DFT results

formula, symmetry, system, experimental value, functional, result
HfRh3B, Pm-3m, -, -, r2SCAN meta-GGA, enthalpy of formation -0.82 eV/atom
half-Heusler TiIrSn, -, -, -, r2SCAN meta-GGA, magnetic moment 0.32 Bohr magnetons per atom
TaGeAs, P4/nmm, -, -, DFT (PBEsol), modulus of elasticity in shear 101 GPa; Young modulus 252 GPa
Cl1 F3 Sr1 (112̄2) surface, #187, -, -, r2SCAN meta-GGA, surface energy per unit area 0.37 J/m^2
Ga3 In4 N7, #144, temperature: 300, -, r2SCAN meta-GGA, "phonon thermal conductivity κ_ph in the direction where it is highest, from the Boltzmann equation with r2SCAN at 300 K 37.81 W/(m·K); average lattice thermal conductivity κ_L at 300 K without isotope scattering (Boltzmann transport equation, r2SCAN) 37.68 W/(m·K); four-phonon scattering rate of heat-carrying phonons normalized to their total rate at 300 K (Boltzmann equation, r2SCAN functional) 3.4 %; phonon MFP at 50% of cumulative κ_L at 300 K from the Boltzmann transport equation with r2SCAN 403.8 nm; aa component of the lattice thermal conductivity tensor at 300 K (BTE with r2SCAN force constants) 36.75 W/(m·K); κ_ph(300 K) parallel to b from the Peierls–Boltzmann equation at the r²SCAN level 36.75 W/(m·K)"
CsKHfTaON3, Pbca, temperature: 300, -, "Boltzmann equation in PET-MAD, on a structure that the potential relaxed and DFT didn't", "MLIP-BTE ⟨κ_lat⟩ at 300 K 1.19 W/(m·K); MLIP-BTE lattice thermal conductivity κ_L in the best-conducting direction at 300 K 1.25 W/(m·K); LTC in the most thermally resistive direction at 300 K from the phonon Boltzmann equation with MLIP force constants 1.14 W/(m·K); highest-to-lowest directional ratio of lattice thermal conductivity κ_l at 300 K obtained by solving the BTE with a machine learning potential (MLP) 1.09; average lattice thermal conductivity without isotope scattering at 300 K from the Boltzmann transport equation with a machine-learned interatomic potential 1.19 W/(m·K); mean relative phonon linewidth at 300 K (BTE, machine-learning potential) 4.19 %"
Gd1 Mo1 Na1 O6 Ti1, #4, -, -, r²SCAN+U, V/N 11.6 Å³ per atom
NaZnSb (sodium zinc antimonide), #62, -, -, r2SCAN meta-GGA, D_calc 4.98 g/cm3; energy above the convex hull of competing phases -62 meV per atom; E_coh 2.12 eV/atom
Al1 Ga3 O6, #8, -, -, r2SCAN meta-GGA, V/N 10.2 Å³ per atom
O3 Ta2, #148, -, -, r2SCAN meta-GGA, modulus of elasticity in shear 77 GPa; Young modulus 199 GPa
(SF₃)(BF₄) (trifluorosulfonium tetrafluoroborate), #121, -, (SF3)(BF4) (phase not stated): formation enthalpy -2025 kJ/mol (298 K), HSE06+D3, enthalpy of formation -2.29 eV/atom
As1 Ge1 Pd2, #31, -, -, r²SCAN with the coupling to phonons, electronic heat capacity coefficient γ_el (r2SCAN functional) 5.88 mJ/(mol K²)
C1 Cs1 O4 Sc1, #189, -, -, HSE06 hybrid DFT, calculated direct band gap 5.24 eV; calculated electronic band gap E_g with SOC included 5.22 eV
Co2 Ti13, #2, -, -, r2SCAN meta-GGA, V/N 16.2 Å³ per atom
Cd2AsP, P21/c, "temperature: 900, bands: hse06, carriers: electrons, doping: 19", -, "AMSET without the carriers' screening of phonons (r²SCAN's bands fitted to HSE06's, with spin-orbit coupling)", "AMSET thermopower at n = 10¹⁹ cm⁻³ and T = 900 K -425 uV/K; peak n-type thermoelectric power factor S²σ at 900 K from AMSET 37.9 μW/(cm K²); (S²σ)_max along the best-performing axis (n-type, T = 900 K, AMSET) 41.9 μW/(cm K²); best-to-worst-axis S²σ ratio at 900 K from AMSET, at the electron concentration that maximizes the best-axis S²σ 1.3; peak n-type ZT at 900 K with an assumed lattice thermal conductivity 1.74"
LiPaO3, R3c, -, -, r2SCAN meta-GGA, enthalpy of formation -3.38 eV/atom
Pr1 Rb1 S3 Zn1, #62, -, -, r²SCAN+rVV10, bulk modulus B_0 43 GPa
Hf2 Ni1 (301) surface, #140, spin-unpolarized, -, r2SCAN meta-GGA, surface energy per unit area 2.20 J/m^2
C5 Mo3 Si1 Zr3, #186, -, -, r2SCAN meta-GGA, magnetic moment 0.00 Bohr magnetons per atom
Ba1 Bi2 O4, #15, -, -, r²SCAN+rVV10, bulk modulus B_0 20 GPa
Ba1 Si5 Zn1, #62, -, -, r2SCAN meta-GGA, modulus of elasticity in shear 58 GPa; Young modulus 138 GPa
N5 Nb1 Sc4, #87, -, -, "r²SCAN, for the best-conducting or the mean polarisation", lowest plasmon resonance energy (max-conductivity or avg. polarization) 1.97 eV
SrSb3, C2/m, -, -, r2SCAN meta-GGA, enthalpy of formation -0.54 eV/atom
SnSb4As3, R3m, -, -, r2SCAN meta-GGA, D_calc 6.23 g/cm3; energy above the convex hull of competing phases 32 meV per atom; E_coh 2.74 eV/atom; electronic density of states at the Fermi level N(E_F) 0.26 per eV per atom